1. 4H-SiC(0001), with one H on each top Si atom, etch step (*C)3SiH + CF3(g) → (*C)3Si• + CHF3(g) (CF3• taking H), 0.98 nm² cell: rev-vdW-DF2//r2SCAN+rVV10 (remark: r2SCAN+rVV10 missed its lab check on barriers; on the hexagonally stacked one of this polytype's two terraces; semilocal DFT tends to lower or remove radicals' barriers) activation energy from the adsorbed state 0.03 eV, transition state energy ETS referenced to the free reactants -0.13 eV, transition-state energy relative to the adsorbed products 0.79 eV, ΔE_overall (maximum of later-state minus earlier-state energy, incl. desorption) 0.15 eV
2. amorphous TiO2 surface with an OH density of 4.1 nm⁻², reaction C5H13O2Si* + H2 → C5H14O2Si + H* at a full inhibitor layer of trimethoxy(propyl)silane (bound by Si(nPr)(OMe)3 + H* → SiC5H13O2* + CH4O; 2.0 per nm²), 1.46 nm² periodic slab model: optB88-vdW//r2SCAN+rVV10 (remark: r2SCAN+rVV10 missed its lab check on layers' densities and losses; one patch of a glass that a learned potential made) activation barrier from the adsorbed state 2.34 eV, ΔETS (vs. separated reactants) 2.24 eV, ΔEr for forming the adsorbed products from the non-interacting reactants 1.26 eV, net reaction energy with reactants and products at infinite separation 2.50 eV, ΔEr for non-interacting reactants going to non-interacting products, with the surface annealed 2.35 eV, gaseous product desorption energy 1.23 eV
3. OH/H-terminated GaN(10-10) (one OH per surface Ga, one H per surface N), etch step *Ga + *OH + HI(g) → *Ga-I + H2O(g) (HI turning OH into H2O), lateral cell size: 0.99 nm²: RPBE//r2SCAN+rVV10 (remark: not checked against measurements; a higher saddle may lie on the way; no saddle was found) activation energy Ea referenced to the path's starting point -0.15 eV, ΔE_overall (maximum of later-state minus earlier-state energy, incl. desorption) 0.00 eV
4. H-terminated Ge(100)-(2×1), one H per surface dimer atom, reaction Ge-H* + SnCl4 → Ge-Cl* + SnHCl3, 1.28 nm² periodic slab model: rev-vdW-DF2//r2SCAN+rVV10 (remark: r2SCAN+rVV10 missed its lab check on barriers) activation barrier from the adsorbed state 0.71 eV, ΔETS (vs. separated reactants) 0.34 eV
5. Ru(0001), with a quarter layer of O in hcp hollows (2×2), reaction Ti(NMe2)4 → Ti(NMe2)3* + NMe2* (dissociative adsorption), 1.01 nm² cell: RPBE//r2SCAN+rVV10 (remark: r2SCAN+rVV10 missed its lab check on barriers; a higher saddle may lie on the way; crowded by its periodic images; other bonds change too; the saddle covers only a later part of the step) energy barrier measured from the start of the path 0.06 eV, relative energy of the transition state (zero = separated reactants) 1.44 eV, reverse activation energy 0.18 eV, max(Ej − Ei) over all states i and later states j of the reaction path 1.44 eV
6. hydroxylated α-cristobalite SiO2(101) (single silanols, 4.9 OH/nm²), reaction O-GaMe2* + NH2 → O-GaMe(CH2)* + NH3 (hydrogen abstraction by a radical; following O-H* + GaMe3 → O-GaMe2* + CH4; the grafted Ga is bonded to one O and one OH of the surface), computational cell spanning 1.63 nm^2: rev-vdW-DF2//r2SCAN+rVV10 (remark: not checked against measurements; a lower path may exist; depends by tenths of an eV on whether the radical is hydrogen-bonded; depends on whether the radical takes a hydrogen bond) activation energy from the adsorbed state 0.49 eV, transition state energy ETS referenced to the non-interacting reactants -0.03 eV, transition-state energy relative to the adsorbed products 0.93 eV, effective activation barrier E_eff (maximum height of any state above any preceding state, desorption included) 0.64 eV
7. H-terminated Si(100)-(2×1), one H per surface dimer atom, reaction BCl3 → BCl2* + Cl* (opening one of the surface's Si-Si bonds), 1.18 nm² periodic slab model: optB88-vdW//r2SCAN+rVV10 (remark: r2SCAN+rVV10 missed its lab check on barriers) activation barrier from the adsorbed state 1.75 eV, ΔETS (vs. separated reactants) 1.39 eV
8. amorphous Al2O3 surface with an OH density of 7.2 nm⁻², reaction HexSH → C6H13S* + H* (by S-H scission; HexSH = hexanethiol), 1.11 nm² periodic slab model: rev-vdW-DF2//r2SCAN+rVV10 (remark: r2SCAN+rVV10 missed its lab check on barriers; crowded by its periodic images; one patch of a glass that a learned potential made; the slab has a lower form) activation barrier from the adsorbed state 0.77 eV
9. vitreous Zn2SiO4, reaction Si-O + H2O → Si-OH + H-O of one molecule with one Si-O bond, bond with min. ETS among those tested: r2SCAN on r2SCAN+rVV10 geometries (remark: barely checked against measurements; a learned potential made the glass; probably about 0.2 eV too low, to judge by coupled cluster on molecules; the search is unsure in glasses with a metal; the molecule may have easier ways to react; includes the molecule's move from another atom, where it may react more easily) activation barrier ΔE‡ referenced to the molecule's most stable precursor state at the bond 0.79 eV
10. amorphous WO3 with 4.1 OH/nm² (model of the native oxide on W), reaction EtOH → OEt* + H* (by O-H scission; EtOH = ethanol), 1.46 nm² periodic slab model: optB88-vdW//r2SCAN+rVV10 (remark: r2SCAN+rVV10 missed its lab check on barriers; one patch of a glass that a learned potential made) activation barrier from the adsorbed state 1.14 eV, ΔETS (vs. separated reactants) 0.13 eV
11. 2×1-reconstructed Si0.5Ge0.5(100) surface, one H per dimer atom, etch step (*Ge)2(*SiH)Ge(OH) + H2O(g) + H2O(g) → (*Ge)2Ge(OH)2 + *SiH2 + H2O(g) (H2O breaking the Ge-Si dimer bond, with a second H2O as the proton's relay), in-plane supercell area: 1.22 nm2: RPBE//r2SCAN+rVV10 (remark: r2SCAN+rVV10 missed its lab check on barriers; a higher saddle may lie on the way; a lower path may exist; one random arrangement of the alloy; the saddle covers only part of the step) activation energy from the adsorbed state 1.72 eV, apparent activation barrier relative to the separated reactants 1.41 eV, ETS − E_products(ads) 1.11 eV
12. amorphous Ta2O5 surface with an OH density of 4.7 nm⁻², reaction Hf(NEtMe)4 → Hf(NEtMe)3* + NEtMe* (Hf(NEtMe)4 = tetrakis(ethylmethylamido)hafnium), 1.27 nm² periodic slab model: optB88-vdW//r2SCAN+rVV10 (remark: r2SCAN+rVV10 missed its lab check on barriers; crowded by its periodic images; one patch of a glass that a learned potential made; other bonds change too; the slab has a lower form) activation barrier from the adsorbed state 0.66 eV